Simulation summary

## V3TiO8 in Immm, (010) face, d_slab = 9.7 Å
SevenNet-0 (machine-learned potential) results
γ_surf: 0.5 J/m2

## Co2NiGe in Fm-3m, (110) surface, 7.9 Å film
PET-OMat-S (machine-learned potential) results
γ_surf: 1.7 J/m2